First-principles data

reduced-density amorphous InGaZnO4 (ρ = 5.24 g cm⁻³), O atom (bonded to 2 Ga and 1 Zn; 2.98 Å from the defect) at an O vacancy (charge +2; the missing O was bonded to 1 In and 2 Ga; nearest metals Ga at 1.9 Å, Ga at 2.0 Å, In at 2.6 Å, In at 3.0 Å and Zn at 3.5 Å) by HSE06 on r2SCAN geometries (remark: such values missed their lab check; a learned potential made the glass) → electric quadrupole coupling constant C_Q of the O-17 nucleus 7.19 MHz